* Na₂InBiI₆ (space group R3), biaxially strained by -1% in the (0001) plane: B3PW91 calculated direct gap Eg,dir 2.625 eV
* Ga₄SnSb₂Te (space group Fmm2): DFT-r2SCAN (remark: doubtful: the gap is so narrow that the bands may be crossed or inverted) calculated direct gap Eg,dir 0.047 eV